compound & space group & system & functional & remark & result \\
\hline
Cd2 Ge1 N4 Si1 & No. 82 & 1:1 superlattice & LAK & - & orientationally averaged effective hole mass (harmonic average) 1.189 m_0 \\
Rh4 Y3 Zr1 & No. 123 & - & MS2 & doubtful: it includes the strain energy of another functional's geometry & formation energy per atom -0.80 eV/atom \\
Ag1 Cu1 Ir1 Nb1 & No. 47 & - & LDA & - & average DOS within approximately ±0.4 eV of the Fermi level 0.804 states/eV per atom \\
H1 Nb1 S2 & - & isolated sheet, bilayer, 180° twist, S on top of S & TASK & - & EA 4.09 eV \\
Bi1 N1 Pb3 & No. 194 & - & r²SCAN & - & formation energy per atom 0.22 eV/atom \\
Ga2AlInSe2S2 & P3m1 & 1 + 1 superlattice & r2SCAN+D3(BJ) & - & orientationally averaged effective hole mass (harmonic average) 0.432 m_0 \\
3R-molybdenum disulfide & No. 160 & - & rVV10 & - & computed band-gap energy 0.83 eV \\
O8 Si2 Sn1 Zr1 & No. 82 & 1:1 superlattice & AM05 & doubtful & orientationally averaged effective hole mass (harmonic average) 1.490 m_0 \\
cubic Laves phase LaOs$_{2}$ & - & - & r²SCAN & - & average DOS within approximately ±0.4 eV of the Fermi level 1.143 states/eV per atom; second-order elastic constant C$_{11}$ 176.6 GPa; second-order elastic constant C$_{12}$ 199.0 GPa; second-order elastic constant C$_{44}$ 6.16 GPa \\
silver tetrafluoroaurate & No. 59 & 2:2 superlattice & r2SCAN+D3(BJ) & - & volumetric mass density 7.171 g/cm^3; mean nearest-neighbour (NN) spacing 2.116 Å; lattice parameter along the a axis 3.428 Å; unit-cell edge length b 4.561 Å; lattice parameter c 11.28 Å; mean interatomic distance between gold and its 4 nearest neighbouring atoms 2.099 Å \\
Ag1 Au1 In4 & No. 164 & 4:4 superlattice & PBEsol & - & computed band-gap energy 0.00 eV \\
Ir2 S1 Se1 Sn2 & No. 2 & 4:4 superlattice & GW (G0W0 from r2SCAN) & - & computed band-gap energy 1.10 eV \\